First-principles data

* layered perovskite K2NiF4: r²SCAN+rVV10 rigidity modulus 27 GPa, elastic modulus 71 GPa
* CsScO2 [C2/c]: r2SCAN formation energy from the elements -2.74 eV atom⁻¹
* Li3Co2Fe2O8 [C2/m]: r²SCAN+U highest magnetic moment on any atom 3.97 μB, magnetic polarization J 0.00 T, energy change from FM to the most stable non-FM ordering -21 meV per magnetic atom
* KCaBi [P4/nmm]: r2SCAN magnetic moment 0.00 μ_B/atom
* MgCd2Fe3O8 [C2/m]: r²SCAN+U magnetic moment 0.00 μ_B/atom
* BeSnF4 [P2_1/m]: HSE06 calculated smallest direct gap 5.83 eV
* BaSO4 [Pnma]: HSE06 calculated smallest direct gap 8.13 eV, crystal density 4.39 g/cm3, energy above the convex hull of competing phases -153 meV per atom; vs experimental value: density 4.5 g/cm³ (rhombic)
* Pb2Th5O12 [C2/m]: PBEsol atomic volume 16.0 Å³/atom
* MgZnS2 [R-3m]: HSE06 calculated smallest direct gap 2.62 eV
* Mn3F8 [C2]: r²SCAN+U atomic volume 14.5 Å³/atom
* Na2CdO2 [C2]: DD-r²SCANH with spin-orbit coupling calculated electronic band gap 3.29 eV
* LaIrSi [P4/nmm]: r²SCAN+rVV10 magnetic moment 0.00 μ_B/atom
* CdFeTeO6 [P312]: r²SCAN+U atomic volume 12.2 Å³/atom
* KNiSn3 [Pm-3m]: r2SCAN formation energy from the elements 0.06 eV atom⁻¹
* CsRuSiO5 [P4/nmm]: r2SCAN highest magnetic moment on any atom 1.27 μB, magnetic polarization J 0.00 T, energy change from FM to the most stable non-FM ordering -20 meV per magnetic atom
* Sc4CoC2O [P63/mmc]: PBEsol (remark: the magnetic order is undecided) highest magnetic moment on any atom 0.81 μB, magnetic polarization J 0.00 T, spin polarization ratio at the Fermi energy (absolute value) 0.0 %, energy change from FM to the most stable non-FM ordering -1 meV per magnetic atom